Computed values

Within r²SCAN, the Mg_Sc–N_O pair in cubic Sc2O3 (space group Ia-3, #206) (charge 0, on the Sc site with 6 O at 2.08 to 2.16 Å, atom: Mg with 5 O at 1.97 to 2.14 Å, part of the defect) is found to have a ground-state Bader charge of Mg of 1.68 e.

the F penetration TS at NiAl(100) (Al-terminated) (1.5 F atoms per nm², between the lowest-energy site up to 2.15 Å below the surface and the lowest-energy site 2.15–4.3 Å below it) was studied in rev-vdW-DF2, where its height of the fluorine atom over the uppermost atoms of the pristine surface equals -3.81 Å, its shortest F–Al distance equals 1.81 Å, its shortest F–Ni distance equals 2.04 Å and its Bader charge of the fluorine atom equals -1.01 e.